Calculated properties

At the r2SCAN with semicore states level, a Zn atom (bonded to 4 O at 1.89 to 2.05 Å) (the higher in coupling of 2 such) in amorphous InGaZnO4 of low density (5.24 g/cm³) (defect-free, quenched sample 1) (remark: such values missed their lab check; a learned potential made the glass) shows a ⁶⁷Zn quadrupolar coupling constant C_Q of 23.5 MHz.